Computed values

- LuNbO4 (space group Cmc21): MACE-MPA-0 (machine-learned potential) K$_{0}$ 113 GPa
- Nb2BP (space group P63/mmc): PET-OMAD-S (machine-learned potential) K$_{0}$ 198 GPa